Mg4MnTa3N8 (R-3m) by r2SCAN => closest Ta–N contact distance 2.12 Å, closest Mg–N contact distance 2.18 Å, closest Mn–N contact distance 2.19 Å
Ni4Pt4Cu (I4/mmm) by r2SCAN => Ni–Ni nearest-neighbor distance 2.50 Å, Pt–Pt nearest-neighbor distance 2.62 Å, closest Pt–Cu contact distance 2.65 Å
InTa3(PO4)6 (Pc) by r2SCAN => closest P–O contact distance 1.49 Å, closest Ta–O contact distance 1.94 Å, closest In–O contact distance 2.09 Å
LaCoGa2 (Cmcm) by r2SCAN => closest Co–Ga contact distance 2.50 Å, closest La–Co contact distance 2.60 Å
CaPb2SnBr8 (P2/m) by r2SCAN+rVV10 => closest Ca–Br contact distance 2.89 Å, closest Sn–Br contact distance 2.96 Å, closest Pb–Br contact distance 3.01 Å
Rb2NaDyCl6 (Fm-3m) by r2SCAN+rVV10 => closest Dy–Cl contact distance 2.60 Å, closest Na–Cl contact distance 2.66 Å, closest Rb–Cl contact distance 3.72 Å
Sr2CdWO6 (P21/c) by r2SCAN => closest W–O contact distance 1.92 Å, closest Cd–O contact distance 2.27 Å, closest Sr–O contact distance 2.49 Å
silver ditungstate (P-1) by r2SCAN => closest W–O contact distance 1.71 Å, closest Ag–O contact distance 2.20 Å
Li(N2H4)2(BH4) (Pca2_1) by r2SCAN+rVV10 => closest N–H contact distance 1.02 Å, closest B–H contact distance 1.22 Å, closest Li–N contact distance 2.05 Å
VAl13 (C2/m) by r2SCAN => Al–Al nearest-neighbor distance 2.58 Å, closest V–Al contact distance 2.61 Å
Sc2MoFe5B2 (P4/mbm) by r2SCAN => closest Fe–B contact distance 2.13 Å, closest Mo–Fe contact distance 2.57 Å, closest Sc–B contact distance 2.66 Å
Tl3Bi3ZrSe8 (R-3m) by r2SCAN+rVV10 => closest Zr–Se contact distance 2.74 Å, closest Bi–Se contact distance 2.93 Å, closest Tl–Se contact distance 3.21 Å
Mn5Se8 (P-3m1) by r2SCAN => closest Mn–Se contact distance 2.50 Å
Y4Al5Si2 (P2/m) by r2SCAN => Si–Si nearest-neighbor distance 2.33 Å, closest Al–Si contact distance 2.50 Å, Al–Al nearest-neighbor distance 2.70 Å, closest Y–Si contact distance 2.97 Å
RbC6HO4Cl2·2H2O (P2_1/c) by r2SCAN+rVV10 => closest H–O contact distance 0.97 Å, closest C–O contact distance 1.23 Å, C–C nearest-neighbor distance 1.37 Å, closest C–Cl contact distance 1.72 Å, closest Rb–O contact distance 2.87 Å
Fr3Am(PO4)2 (P-3m1) by r2SCAN => closest P–O contact distance 1.52 Å, closest Am–O contact distance 2.36 Å, closest Fr–O contact distance 3.04 Å
Y4Ga2Ge5 (P2/m) by r2SCAN => Ga–Ga nearest-neighbor distance 2.41 Å, closest Ga–Ge contact distance 2.48 Å, Ge–Ge nearest-neighbor distance 2.54 Å, closest Y–Ge contact distance 2.96 Å
Nb2InB (P6_3/mmc) by r2SCAN => closest Nb–B contact distance 2.24 Å, closest Nb–In contact distance 3.05 Å
SrAg2Ga (Pnma) by r2SCAN => closest Ag–Ga contact distance 2.68 Å, closest Sr–Ag contact distance 3.23 Å
NaPuSnCl6 (P-31c) by r2SCAN+rVV10 => closest Pu–Cl contact distance 2.72 Å, closest Na–Cl contact distance 2.75 Å, closest Sn–Cl contact distance 2.84 Å
Sc2Co2Cu (P4/mbm) by r2SCAN => Co–Co nearest-neighbor distance 2.35 Å, closest Sc–Co contact distance 2.56 Å, closest Co–Cu contact distance 2.61 Å
köttigite (Zn3(AsO4)2·8H2O) by r2SCAN+rVV10 => closest H–O contact distance 0.98 Å, closest As–O contact distance 1.69 Å, closest Zn–O contact distance 2.02 Å
lead(IV) sulfide (Pnnm) by r2SCAN+rVV10 => S–S nearest-neighbor distance 2.08 Å, closest Pb–S contact distance 2.95 Å
Zr2Pd3Cu2 (C2/m) by r2SCAN => Cu–Cu nearest-neighbor distance 2.67 Å, closest Pd–Cu contact distance 2.69 Å, closest Zr–Pd contact distance 2.73 Å